DFT results

Within r²SCAN, Na_Si in hafnon (hafnium silicate) (remark: this charge state isn't settled) is found to have a Bader charge of the Na atom (defect charge +1) of 0.85 e.
Within HSE06 ΔSCF on r2SCAN+rVV10 geometries, a surface Hf atom (bonded to 6 O; 0.9 Å below the adsorbate-free surface's top heavy atom) beside intact adsorbed hexafluorobutadiene on bare monoclinic HfO2(001) (coverage 0.95 per nm²) (remark: its lab check passed, but had no case like this; the surface is metastable, as it has a lower form; its calibration, in a metal, may not carry over; at best metastable, as a reacted form is lower; a bond of the surface opens; less sure for a transition metal in a compound) is found to have a core-level Hf 4f7/2 binding energy (from the vacuum level of the adsorbate-free surface, calibrated to one measured line) of 22.14 eV.
Within r2SCAN+rVV10, the band of the rock of CH2 bonded to C and Zn (mixed with the rock of CH3 bonded to C; one mode per cell) at the reacting site after the step ZnEt2 → ZnEt* + Et* on bare iridium (111) substrate (1.0 nm² supercell) (remark: not checked against measurements; noisy force constants; the product may have lower forms) is found to have an infrared intensity (per cell, field normal to the surface) of 0.3 km/mol.
Within BEEF-vdW on rev-vdW-DF2 geometries, an ordered monolayer of the phosphonic acid C8H19O3P (R-PO(OH)2 → RPO3H* + ½ H2, R = octyl) on bare WC(0001), ending in W (remark: not checked against measurements; a small difference, which magnifies errors) is found to have a reaction energy per added molecule (on going from 3.42 to 3.90 per nm², negative if favourable) of -3.4 eV and a reaction energy per added molecule (on going from 3.90 to 4.55 per nm², negative if favourable) of -3.4 eV.
(N_O + H) near the a-SiO2/a-InGaZnO4 interface (model 2) (3.5 Å into the a-InGaZnO4 from interface 2) was studied in HSE06 (remark: one site in one model; includes a wider rearrangement of the stack; the passivant doesn't stay bonded at the defect; not checked against measurements), where its binding energy (positive if bound) relative to a free H atom (charge +2 before and after) equals 4.02 eV and its binding energy (positive if bound) relative to a free H atom (charge +1 before and after) equals 4.82 eV.
Within PBEsol (partly with r2SCAN force constants) + T-matrix and Boltzmann transport, Zn_i in GaSb (gallium antimonide) (N_defect = 1E+20 cm-3, zero defect charge) (remark: the same calculation in r2SCAN missed its lab check; from a small supercell, whose images affect the defect strongly; the host's gap nearly or wholly closes in this functional) is found to have a mean phonon-defect scattering rate (0.5 THz) of 0.17 ns⁻¹, a mean phonon-defect scattering rate (1 THz) of 15 ns⁻¹, a mean phonon-defect scattering rate (1.5 THz) of 59 ns⁻¹, a mean phonon-defect scattering rate (2 THz) of 43 ns⁻¹ and a mean phonon-defect scattering rate (3 THz) of 68 ns⁻¹.
the reaction Ru(dmbd)(CO)3* → Ru(CH3C(CH2)C(CH2)CH2)(CO)3* + H* on Ru(10-15) precovered with 5.9 O per nm² (1.69 nm² cell, dmbd: 2,3-dimethylbutadiene) was studied in r2SCAN+rVV10//rev-vdW-DF2 (remark: the same calculation in rev-vdW-DF2 missed its lab check on clean surfaces' barriers; the barrier may be too high, as the path starts above the reactants' lowest state; the layer rearranges into a higher form than its reference, and a lower one may exist; the search may have missed a lower arrangement of the layer; the clean surface was searched harder than the layer; it binds differently on the clean surface), where its energy of the transition state less that on the clean surface, both relative to the gas equals 2.59 eV.
Within PBEsol at r2SCAN's lattice, the H_i–V_S pair in zinc-blende ZnS (F-43m) (charge state -1, C_2v symmetry) (remark: the cell may be too small) is found to have a mean distance from H to 2 Zn neighbours (for the defect's H, 64-site cell, one k-point) of 1.714 Å.
the pre-abstraction complex for AlF3 + GeH3 → AlF2 + GeH3F (gas phase) (calculated as a doublet) was studied in ωB97X-D3(BJ), where its entropy at 298 K and 1 bar relative to the separated reactants equals -123.1 J/(mol K), its Al-Ge distance (additional bond between the two reactants) equals 2.79 Å, its Al-Ge Mayer bond order (additional bond between the two reactants) equals 0.37, its total Hirshfeld charge on the first reactant's atoms equals -0.26 e and its net spin population on the first reactant's atoms equals 0.29.
The reaction O-InMe2* + N2O → O-InMe(OMe)* + N2 (oxidant's insertion; following O-H* + InMe3 → O-InMe2* + CH4; the grafted In is bonded to one O and one OH of the surface) on α-cristobalite SiO2(101) with 4.9 single silanols per nm² (1.63 nm² cell) was studied in r2SCAN+rVV10, where its highest occupied level of the slab (after the step, with any gaseous product gone, relative to vacuum) equals -6.48 eV, its lowest unoccupied level of the slab (after the step, with any gaseous product gone, relative to vacuum) equals -1.55 eV and its change in the cell's outward dipole (after the step, with any gaseous product gone, from the surface before the step) equals 0.11 e Å.
The recoil ejection of O from the surface of initially bare cubic TaN(100), then modified (added O: 1.3 per nm²) (kick along the outward normal to the O atom, which has 1 O-Ta bond to the surface and is outermost, 0.77 nm² cell at 0 K) was studied in r²SCAN (remark: not checked against measurements), where its frozen-atom removal energy (to take neutral O far away with every atom frozen) equals 8.80 eV.
Au_Y in rhombohedral yttrium oxyfluoride was studied in DD-RSH-CAM (remark: this charge state isn't settled), where its distance from the Au atom to its nearest neighbour, O (charge -2) equals 2.04 Å, its displacement of the Au atom from the lattice site (charge -2) equals 0.86 Å, its distance from the Au atom to its nearest neighbour, O (charge -4) equals 2.67 Å and its displacement of the Au atom from the lattice site (charge -4) equals 1.06 Å.